Within HSE06 on r²SCAN+rVV10 geometries, a 4-layer stack of H-MoTe2 in AbA CaC AcA CbC stacking (sites labeled bottom to top, uppercase for anions and lowercase for cations) (remark: not checked against measurements) is found to have a proportion of the conduction-band-edge state localised in layer 1 from the bottom of 10 %, a proportion of the conduction-band-edge state localised in layer 2 from the bottom of 40 %, a proportion of the conduction-band-edge state localised in layer 3 from the bottom of 40 % and a proportion of the conduction-band-edge state localised in layer 4 from the bottom of 10 %.